{"compound": "Ni3 O5 Ti1", "space_group": "P2_1/m", "method": "r2SCAN+U", "net magnetic moment [μB per atom]": 0.00}
{"compound": "ZnBe(SeO4)2", "space_group": "P-4", "method": "r²SCAN", "formation energy [eV per atom]": -1.21}
{"compound": "elpasolite Cs2KEuF6", "method": "HSE", "theoretical band gap [eV]": 5.32}
{"compound": "Re1 Sc2", "space_group": "P-3m1", "method": "r²SCAN", "remark": "the magnetic order is undecided", "net magnetic moment [μB per atom]": 0.00}
{"compound": "keutschite (AgCu2AsS4)", "system": "(001) facet", "method": "r²SCAN", "ionization potential [eV]": 5.23}
{"compound": "AlGe3N5", "space_group": "Cm", "method": "r²SCAN", "net magnetic moment [μB per atom]": 0.00}
{"compound": "Al1 Co1 Mg3 Ni1", "space_group": "F-43m", "method": "r²SCAN", "theoretical band gap [eV]": 0.00}
{"compound": "Mo1 O7 Rh1 Ta1", "space_group": "P-1", "method": "r2SCAN+rVV10", "density [g/cm³]": 7.30, "energy above competing phases [meV/atom]": 16, "cohesive energy [eV/atom]": 6.17}
{"compound": "SnGe2", "space_group": "C2/m", "method": "r²SCAN", "formation energy [eV per atom]": 0.03}
{"compound": "CuPdP2O7", "space_group": "Cc", "method": "r2SCAN+rVV10", "formation energy [eV per atom]": -1.72}
{"compound": "Al2 Be6 O9", "space_group": "P31m", "method": "HSE", "formation energy [eV per atom]": -2.90}
{"compound": "Co1 V3", "space_group": "Fm-3m", "method": "r²SCAN", "theoretical band gap [eV]": 0.00}
{"compound": "Au1 Sb1 Ti1 Zn1", "space_group": "Cm", "method": "r2SCAN+rVV10", "remark": "the magnetic order is undecided", "largest atomic moment [μB]": 0.25, "magnetisation [T]": 0.00, "size of the spin polarisation at Fermi level [%]": 0.00, "lead of parallel spins over the best other order [meV per magnetic atom]": -0.2}
{"compound": "(0001) Co3 Pd9 Sc1 Ti3 surface", "space_group": "P-3m1", "method": "r²SCAN", "surface energy [J/m²]": 1.60}
{"compound": "B7 Br1 Ni3 O13", "space_group": "F-43c", "method": "r²SCAN", "density [g/cm³]": 4.16, "energy above competing phases [meV/atom]": 7, "cohesive energy [eV/atom]": 6.17, "observed": "B7 Br1 Ni3 O13 (orthorhombic boracite, Pca21): density 4.1 g/cm³ (single crystal, measured density)"}
{"compound": "Ge1 O5 Ru2", "space_group": "Pmn2_1", "method": "r²SCAN", "volume [Å³ per atom]": 10.2}
{"compound": "Ag2CuVTe4", "space_group": "P-42m", "method": "r2SCAN+rVV10", "formation energy [eV per atom]": -0.20}
{"compound": "MgTa2Mn", "space_group": "P4/nmm", "method": "r²SCAN", "remark": "the magnetic order is undecided", "largest atomic moment [μB]": 3.31, "magnetisation [T]": 0.00, "size of the spin polarisation at Fermi level [%]": 0.00, "lead of parallel spins over the best other order [meV per magnetic atom]": -1}
{"compound": "Br2 Fe3 O14 Sb7", "space_group": "R3", "method": "r2SCAN+U+rVV10", "remark": "the magnetic order is undecided", "net magnetic moment [μB per atom]": 0.19}
{"compound": "Fe3RhGe4", "space_group": "R3", "method": "r²SCAN", "volume [Å³ per atom]": 13.4}
{"compound": "Fe4Co9Be3", "space_group": "P4/mmm", "method": "revTPSS", "density [g/cm³]": 8.04, "states at Fermi level [per eV per atom]": 0.40}
{"compound": "B-V2O5", "method": "r2SCAN+rVV10", "bulk modulus [GPa]": 142, "observed": "V2O5 (Pmmn): bulk modulus 50 GPa"}
{"compound": "Ti2WCo9", "space_group": "P-3m1", "system": "(10-11) surface", "method": "r²SCAN", "work function [eV]": 4.50}
{"compound": "Cr1 Mo1 N4 Sc2", "space_group": "P1", "method": "r²SCAN", "density [g/cm³]": 5.88, "energy above competing phases [meV/atom]": 57, "cohesive energy [eV/atom]": 5.94}